InFe2Co9N3 [#164] by N12 (remark: doubtful: it includes the strain energy of another functional's geometry) -> ΔH_mix relative to FeCo3N (Pm-3m) and InCo3N (Pm-3m) 1.011 meV atom⁻¹